r2SCAN gives ScOI [Pmmn, #59] a clamped-ion permittivity ε<sub>∞</sub> computed with the r2SCAN functional of 4.50. r2SCAN gives Pb<sub>2</sub>Cs<sub>2</sub>ClF<sub>5</sub> [Imm2, #44] a clamped-ion permittivity ε<sub>∞</sub> computed with the r2SCAN functional of 2.93.